Si(100)-(2×1) with H-Si-Si-H dimers versus OH-terminated amorphous SiO$_2$ (4.1 groups/nm²), initial uptake of bis(cyclopentadienyl)dihydridomolybdenum with no inhibitor, precursor partial pressure 10 Pa
functional: transition-state theory on rev-vdW-DF2//r2SCAN+rVV10 (no better than guessing on published processes)
remark: this method missed its lab check on sticking probabilities; first steps on ideal surfaces, not a film's selectivity; one patch of a glass that a learned potential made; the slab has a lower form; this approach missed its lab check on selectivity; uptake on H-terminated Si is rough; uptake on SiO2 may be too high
log10 of the ratio of the uptake rate on H-terminated Si to that on SiO$_2$ at 350 °C: -6.0